Calculated properties

compound  case  method  remark  result
ZrCl4(ads) on a-SiO2, Si-CH3 site density 4.1 /nm²  coverage 0.69 per nm², intact  RPBE-D3//r2SCAN+rVV10  not checked against measurements; one small patch, and a learned potential made the glass; at best metastable, as a reacted form is lower in r2SCAN+rVV10  adsorbate binding energy Eb (more negative = stronger binding) -0.68 eV
isolated system of one neutral aluminum atom and one neutral ruthenium atom  lowest electronic state found, relative to the separate atoms  scalar-relativistic LDA  not checked against measurements  interaction energy ΔE_int at 1.1 Å 56.29 eV; interaction energy ΔE_int at 1.2 Å 34.30 eV; interaction energy ΔE_int at 1.3 Å 20.59 eV; interaction energy ΔE_int at 1.4 Å 11.58 eV; interaction energy ΔE_int at 1.5 Å 5.674 eV; interaction energy ΔE_int at 1.6 Å 1.890 eV
second transition state in the aqueous oxidation of the Si-Si bond of Si(OH)3-SiH2BH3⁻ (a cluster model of boron-doped silicon) by H2O2  3 further explicit waters, etchant at 1 mol/L, multistep oxidation; at this point: Si-O forms, Si-Si breaks, O-O breaks and 2 H transfers  ωB97M-V/SMD//B3LYP-D4  -  Si-Si Wiberg bond order (bond to the leaving group) 0.71; partial charge on the central Si from IAO population analysis 1.55 e; IAO charge on the leaving Si 0.26 e
gas-phase reaction CHBr3 → CBr3 + H  -  ωB97M-V//PBE0-D3(BJ)  -  DH_298 (bond dissociation enthalpy) 393.1 kJ mol⁻¹; ΔG (298 K, 1 bar) 357 kJ mol⁻¹; ΔG (500 K, 1 bar) 332 kJ mol⁻¹; ΔG (700 K, 1 bar) 305 kJ mol⁻¹